Computed values

substitutional nitrogen (N_O) near the interface in an amorphous Al₂O₃-on-InGaZn₄O₇ stack, both layers amorphous, interface 1, depth 1.0 Å into a-InGaZn₄O₇, CN(Al) = 1, CN(Ga) = 2, CN(Zn) = 1 by HSE06 hybrid DFT (remark: one site in one model; a metastable level; the glass itself may hold the carrier; includes a wider rearrangement of the stack; not converged with the cell's size; this method missed its lab check; includes rebonding) → ΔQ between the relaxed geometries of charge states +4 and +3 11.9 amu^½ Å